Calculated properties

formula, symmetry, case, method, result
Ba3Ti2PbO9, Cmmm, -, r²SCAN+rVV10, calculated band gap E_g 1.73 eV
CdH2O2, P-3m1, -, LDA, m_h* (harmonic average over directions) 1.027 mₑ; shear modulus (VRH average) 27.65 GPa; Hill-averaged Young's modulus 72.66 GPa; elastic tensor component C11 132.4 GPa; elastic tensor component C12 68.22 GPa
WSTe, R3m, +0.5% (0001) biaxial strain, PBE+D3(BJ), static dielectric constant κ 15.9
GaB5P6, Cm, +0.75% biaxial strain in the (001) plane, MACE-MPA-0 (machine-learned potential), total energy per atom referenced to zero strain 1.298 meV/atom; avg. in-plane stress (+ = tension) 2.131 GPa
La5AlO9, P3m1, -, PET-OMat-S (machine-learned potential), mean atomic volume 15.5 A^3/atom
Cu2Co3Pt, Cmmm, -, SCAN, density of states within about 0.2 eV of the Fermi energy 0.584 states/eV per atom; spin polarisation near the Fermi level -53.54 %; largest local spin magnetic moment μ_spin 1.991 μB
Tl4Au6S5, P31m, -, PET-OMat-S (machine-learned potential), heat of formation -0.26 eV/atom
NbTa3P4, Pm, -, PBEsol, density of states within about 0.2 eV of the Fermi energy 0.332 states/eV per atom